Simulation summary

At the r²SCAN+rVV10 level, an unsupported 6-cation-layer Hf0.5Zr0.5O2 (010) slab cleaved from the monoclinic P21/c phase (layered Hf/Zr ordering, 2 adsorbed HCl per face, 27 Å² surface cell) (remark: not checked against measurements) shows an average bond length in cation layer 1 from the surface (averaged over both surfaces) of 2.204 Å, an average bond length in cation layer 2 from the surface (averaged over both surfaces) of 2.138 Å and an average bond length in cation layer 3 from the surface (averaged over both surfaces) of 2.135 Å. According to r²SCAN+rVV10, a freestanding (110)-oriented HfO2 thin film 8 cation layers thick, cut from the ferroelectric orthorhombic Pca2_1 phase (c as the polar axis, uptake of 3 HCl per surface in a 36 Å² cell) (remark: not checked against measurements; some molecules are loosely bound and turn easily; sensitive to the arrangement of H) has an average bond length in cation layer 1 from the surface with the higher vacuum level of 2.209 Å, an average bond length in cation layer 2 from the surface with the higher vacuum level of 2.135 Å, an average bond length in cation layer 3 from the surface with the higher vacuum level of 2.129 Å, an average bond length in cation layer 4 from the surface with the higher vacuum level of 2.127 Å, an average bond length in cation layer 5 from the surface with the higher vacuum level of 2.127 Å and an average bond length in cation layer 6 from the surface with the higher vacuum level of 2.129 Å. At the r²SCAN+rVV10 level, a free-standing (100) film of 5 cation layers cut from cubic (Fm-3m) ZrO2 (bare, held to its symmetry) (remark: not checked against measurements; keeps its phase only while its symmetry is held) shows an average bond length in cation layer 1 from the surface (averaged over both surfaces) of 2.087 Å, an average bond length in cation layer 2 from the surface (averaged over both surfaces) of 2.180 Å and an average bond length in cation layer 3 from the surface (averaged over both surfaces) of 2.204 Å.